Computed values

Np2MnIr3 (R-3m) / r²SCAN / imaginary part of the interband dielectric function at 0.5 eV 64 / imaginary part of the interband dielectric function at 0.75 eV 43 / imaginary part of the interband dielectric function at 1 eV 45 / imaginary part of the interband dielectric function at 1.25 eV 43 / imaginary part of the interband dielectric function at 1.5 eV 40 / imaginary part of the interband dielectric function at 2 eV 29
Ta3Ru (Cmcm, orthorhombic) / r²SCAN / imaginary part of the interband dielectric function at 3 eV 18 / imaginary part of the interband dielectric function at 5 eV 14
La3MgN (Pm-3m, cubic) / r²SCAN+rVV10 / imaginary part of the interband dielectric function at 3 eV 6.1 / imaginary part of the interband dielectric function at 5 eV 5.2
LiBa2Pb6 (Fm-3m, cubic) / r²SCAN / imaginary part of the interband dielectric function at 3 eV 9.9 / imaginary part of the interband dielectric function at 5 eV 4.2
VMn2Zn (P4/mmm, tetragonal) / r²SCAN / imaginary part of the interband dielectric function at 3 eV 21 / imaginary part of the interband dielectric function at 5 eV 11
SrCa2Pt7B2 (R-3m, rhombohedral) / r²SCAN / imaginary part of the interband dielectric function at 0.5 eV 51 / imaginary part of the interband dielectric function at 0.75 eV 45 / imaginary part of the interband dielectric function at 1 eV 48 / imaginary part of the interband dielectric function at 1.25 eV 45 / imaginary part of the interband dielectric function at 1.5 eV 34 / imaginary part of the interband dielectric function at 2 eV 17
Ta2WMo2Si3 (Ibam, orthorhombic) / r²SCAN / imaginary part of the interband dielectric function at 3 eV 17 / imaginary part of the interband dielectric function at 5 eV 12
La3PSe2 (C2/m) / r²SCAN+rVV10 / imaginary part of the interband dielectric function at 3 eV 4.2 / imaginary part of the interband dielectric function at 5 eV 6.5
tin monotelluride (P6_3/mmc, hexagonal) / r²SCAN+rVV10 / imaginary part of the interband dielectric function at 3 eV 19 / imaginary part of the interband dielectric function at 5 eV 7.0
La2PdCu6Al3 (P2/m, monoclinic) / r²SCAN / imaginary part of the interband dielectric function at 3 eV 11 / imaginary part of the interband dielectric function at 5 eV 8.0
La5Au2Si2 (Cmce, orthorhombic) / r²SCAN / imaginary part of the interband dielectric function at 3 eV 9.1 / imaginary part of the interband dielectric function at 5 eV 8.4
Pt2Ga5 (C2/c, monoclinic) / r²SCAN / imaginary part of the interband dielectric function at 3 eV 18 / imaginary part of the interband dielectric function at 5 eV 6.7
Ca2LaAu2 (P2_1/m, monoclinic) / r²SCAN / imaginary part of the interband dielectric function at 3 eV 5.1 / imaginary part of the interband dielectric function at 5 eV 4.8
MgIrSi2 (Cmcm) / r²SCAN / imaginary part of the interband dielectric function at 3 eV 17 / imaginary part of the interband dielectric function at 5 eV 10
Pd2Ga3 (P-3m1) / r²SCAN / imaginary part of the interband dielectric function at 0.5 eV 30 / imaginary part of the interband dielectric function at 0.75 eV 31 / imaginary part of the interband dielectric function at 1 eV 13 / imaginary part of the interband dielectric function at 1.25 eV 13 / imaginary part of the interband dielectric function at 1.5 eV 17 / imaginary part of the interband dielectric function at 2 eV 24
BaMgAu2 (Pnma) / r²SCAN / imaginary part of the interband dielectric function at 3 eV 6.2 / imaginary part of the interband dielectric function at 5 eV 4.5
Ir2FeAl (P4/mmm, tetragonal) / r²SCAN / imaginary part of the interband dielectric function at 3 eV 22 / imaginary part of the interband dielectric function at 5 eV 8.6
Sc8P4Se3 (C2/m, monoclinic) / r²SCAN / imaginary part of the interband dielectric function at 3 eV 9.0 / imaginary part of the interband dielectric function at 5 eV 7.4
ordered Ba0.5Sr0.5In3 (Pmm2, orthorhombic) / r²SCAN / imaginary part of the interband dielectric function at 3 eV 15 / imaginary part of the interband dielectric function at 5 eV 3.1
HfRh2Au (P4/mmm, tetragonal) / r²SCAN / imaginary part of the interband dielectric function at 0.5 eV 23 / imaginary part of the interband dielectric function at 0.75 eV 27 / imaginary part of the interband dielectric function at 1 eV 19 / imaginary part of the interband dielectric function at 1.25 eV 17 / imaginary part of the interband dielectric function at 1.5 eV 14 / imaginary part of the interband dielectric function at 2 eV 23
Nb5Ge3 (I4/mcm, tetragonal) / r²SCAN / imaginary part of the interband dielectric function at 0.5 eV 74 / imaginary part of the interband dielectric function at 0.75 eV 50 / imaginary part of the interband dielectric function at 1 eV 40 / imaginary part of the interband dielectric function at 1.25 eV 31 / imaginary part of the interband dielectric function at 1.5 eV 29 / imaginary part of the interband dielectric function at 2 eV 24
Ca2NiIrN2 (P4_2/mnm, tetragonal) / r²SCAN / imaginary part of the interband dielectric function at 0.5 eV 24 / imaginary part of the interband dielectric function at 0.75 eV 13 / imaginary part of the interband dielectric function at 1 eV 19 / imaginary part of the interband dielectric function at 1.25 eV 14 / imaginary part of the interband dielectric function at 1.5 eV 9.6 / imaginary part of the interband dielectric function at 2 eV 6.1
TaMoIr2 (I4/mmm, tetragonal) / r²SCAN / imaginary part of the interband dielectric function at 0.5 eV 36 / imaginary part of the interband dielectric function at 0.75 eV 20 / imaginary part of the interband dielectric function at 1 eV 17 / imaginary part of the interband dielectric function at 1.25 eV 17 / imaginary part of the interband dielectric function at 1.5 eV 19 / imaginary part of the interband dielectric function at 2 eV 29
Zr5O2N5 (C2/m) / r²SCAN / imaginary part of the interband dielectric function at 0.5 eV 1.0 / imaginary part of the interband dielectric function at 0.75 eV 2.2 / imaginary part of the interband dielectric function at 1 eV 2.5 / imaginary part of the interband dielectric function at 1.25 eV 2.4 / imaginary part of the interband dielectric function at 1.5 eV 3.4 / imaginary part of the interband dielectric function at 2 eV 3.0